DFT results

We ran MACE-MPA-0+D3(BJ) (machine-learned potential) on triclinic In4Bi2Se9 in No. 2 and found that its K0 is 34 GPa.

When Mg2Cu2PAs in P-6m2 is calculated with PET-MAD-S 1.6 (machine-learned potential), the K0 is 81 GPa.